[hybrid DFT (HSE06)] K4ThMo4O16 (space group I41/a), (101) surface, ending in O (out of KO) over K (out of KMo), Mo (out of KMo), 2 O, O, O, K (out of KO) and 2 O, from the bulk band edges: electron affinity = 2.22 eV
[hybrid DFT (HSE06)] CoPO3F·3H2O(010) (space group No. 2), H-terminated, with H and F beneath, from the bulk band edges: electron affinity = 1.55 eV
[DFT (r2SCAN)] 2H-CuAlO2 (space group P63/mmc), (10-10) surface, ending in CuO2 over 2 Al, from the bulk band edges: electron affinity = 3.00 eV
[hybrid DFT (HSE06)] CuGaTeS (space group I212121), (110) surface, ending in CuGaS2 over CuGaTe2, from the bulk band edges: electron affinity = 4.16 eV
[DFT (r2SCAN)] Ba4IrO6(11-20) (space group No. 167), terminated by 2 Ba, with 2 O beneath, from the bulk band edges: electron affinity = 1.65 eV
[hybrid DFT (HSE06)] Ba2F4O3W(010) (space group No. 9), BaO-terminated, with F beneath, from the bulk band edges: electron affinity = 3.29 eV
[hybrid DFT (HSE06)] strontium monoaluminate(001) (space group No. 4), Sr-terminated, with O beneath, from the bulk band edges: electron affinity = 0.13 eV
[hybrid DFT (HSE06)] Rb2Se2(11-20) (space group No. 189), Rb-terminated, with 2 Rb and 6 Se beneath, from the bulk band edges: electron affinity = 1.28 eV
[DFT (r2SCAN)] AgMgAlF6 (space group P-31c), (10-12) surface, ending in 3 F over F, from the bulk band edges: electron affinity = 3.48 eV
[hybrid DFT (HSE06)] BeCd3Te4(102) (space group No. 121), Te-terminated, with Cd3BeTe2 beneath, from the bulk band edges: electron affinity = 3.65 eV
[hybrid DFT (HSE06)] Ga2MgO8V3(100) (space group No. 12), V2O4-terminated, with Ga beneath, from the bulk band edges: electron affinity = 3.48 eV
[hybrid DFT (HSE06)] chalcopyrite MgP2Sn(101), terminated by a half layer of P, with Mg, P and Sn beneath, from the bulk band edges: electron affinity = 3.09 eV
[hybrid DFT (HSE06)] CrFeO6Y2(111) (space group No. 14), O-terminated, with 3 O beneath, from the bulk band edges: electron affinity = 3.58 eV
[r2SCAN+rVV10] AgBaSe3Y(100) (space group No. 11), Ag-terminated, with Se beneath, from the bulk band edges: electron affinity = 3.74 eV
[r2SCAN+U] nickel(II) metavanadate(11-1) (space group No. 15), O-terminated, with V beneath, from the bulk band edges: electron affinity = 5.77 eV
[hybrid DFT (HSE06)] F6GaInMg(11-20) (space group No. 149), F-terminated, with F and F beneath, from the bulk band edges: electron affinity = 2.14 eV
[hybrid DFT (HSE06)] P2S6Sn(0001) (space group No. 146), terminated by 3 S, with P beneath, from the bulk band edges: electron affinity = 4.74 eV
[hybrid DFT (HSE06)] Sr2MgH6 (space group P-3m1), (0001) surface, ending in Sr over 3 H, from the bulk band edges: electron affinity = 0.44 eV
[DFT (r2SCAN)] La2Zn2O5 (space group Pnma), (001) surface, ending in 2 O over O, from the bulk band edges: electron affinity = 2.05 eV
[DFT (r2SCAN)] BaCa6O(PO4)4 (space group R-3m), (11-20) surface, ending in 2 Ca over 4 O, from the bulk band edges: electron affinity = -0.69 eV
[hybrid DFT (HSE06)] LiMg4Os2H13 (space group P63/mmc), (10-11) surface, ending in MgH over MgH3, from the bulk band edges: electron affinity = 1.23 eV
[hybrid DFT (HSE06)] O6PdSrW(0001) (space group No. 149), terminated by a half layer of Sr, with 3 O beneath, from the bulk band edges: electron affinity = 2.03 eV
[DFT (r2SCAN)] ordered ZnSe0.5S0.5(001) (space group No. 115), terminated by a half layer of Zn, with S beneath, from the bulk band edges: electron affinity = 3.55 eV
[r2SCAN+rVV10] PbC2O4·2H2O(100) (space group No. 62), terminated by 2 O, with 2 H beneath, from the bulk band edges: electron affinity = 2.70 eV
[hybrid DFT (HSE06)] CoF8Y2(001) (space group No. 12), F-terminated, with 2 F beneath, from the bulk band edges: electron affinity = 2.54 eV
[hybrid DFT (HSE06)] Ba2SiSe4 (space group P21/m), (10-1) surface, ending in Ba over Se, from the bulk band edges: electron affinity = 1.38 eV
[hybrid DFT (HSE06)] chalcopyrite beryllium silicon nitride(102) (space group No. 122), BeSiN2-terminated, with BeSiN2 beneath, from the bulk band edges: electron affinity = 2.82 eV
[hybrid DFT (HSE06)] barium zinc fluoride(110) (space group No. 36), F-terminated, with Ba beneath, from the bulk band edges: electron affinity = 0.52 eV
[r2SCAN+U] K2NaFeO3 (space group Cmme), (001) surface, ending in half a plane of Na over K, from the bulk band edges: electron affinity = -0.49 eV
[hybrid DFT (HSE06)] CuAlSeS (space group Cc), (110) surface, ending in Cu over Se, from the bulk band edges: electron affinity = 3.20 eV
[hybrid DFT (HSE06)] GeAsSe (space group Pnna), (001) surface, ending in 2 Se over 2 As, from the bulk band edges: electron affinity = 3.79 eV
[hybrid DFT (HSE06)] Pb3SnTe4(001) (space group No. 123), PbTe-terminated, with SnTe beneath, from the bulk band edges: electron affinity = 3.43 eV